{"formula": "cubic rubidium bromide (100)/monoclinic Zn3Mo2O9(10-2) stack, fit 2", "xc": "r2SCAN+rVV10", "ideal work of separation (W_sep) [J/m^2]": 0.352, "shortest interatomic distance across the interface [angstrom]": 2.45, "potential step due to the interface dipole [eV]": -1.18}
{"formula": "fcc copper(110)/cubic Pd16S7(110) stack", "xc": "r2SCAN+rVV10", "ideal work of separation (W_sep) [J/m^2]": 3.16, "shortest interatomic distance across the interface [angstrom]": 2.21, "work function difference (Cu minus Pd16S7) [eV]": -0.432}
{"formula": "cubic titanium nitride (100)/orthorhombic barium zinc fluoride (010) stack", "xc": "r2SCAN+rVV10", "remark": "this method failed a lab check: work of separation", "ideal work of separation (W_sep) [J/m^2]": 0.467}
{"formula": "rock-salt lithium fluoride (100)/titanium dioxide (112) [I41/amd] stack", "xc": "r2SCAN+rVV10", "ideal work of separation (W_sep) [J/m^2]": 0.397, "shortest interatomic distance across the interface [angstrom]": 1.93, "potential step due to the interface dipole [eV]": -1.41}